Calculations on a surface Zr atom (bonded to 6 O, and to O of the adsorbate; 1.6 Å below the adsorbate-free surface's top heavy atom) beside adsorbed atomic O on hydroxylated m-ZrO2(-111) at a bridging OH coverage of 4.5 nm⁻² (surface concentration Γ = 0.75 nm⁻²) with r2SCAN ΔSCF on r2SCAN+rVV10 geometries (remark: its lab check passed, but had no case like this; its calibration, in a metal, may not carry over; a bond of the surface opens; less sure for a transition metal in a compound) yield a BE(Zr 3d5/2) relative to E_vac of the surface prior to adsorption (single-line experimental calibration) of 186.04 eV.